Simulation summary

Task: estimate the r2SCAN+rVV10 with HSE06 band edges result for Pd(111) bonded to Ta3N5(011).
Answer: n-type SBH 0.53 eV